Computed values

Compound; System; Functional; IP [eV]; lab value
double perovskite Y₂CoMnO₆; (1 0 -1) face, O termination above O and O, from the bulk band edges; r2SCAN+U; 5.7; -
Rh2O3(II)-type In₂O₃; (1 0 0) face, O termination above In, from the bulk band edges; r2SCAN meta-GGA; 6.3; In2O3 (Ia-3): ionisation energy 8.15 eV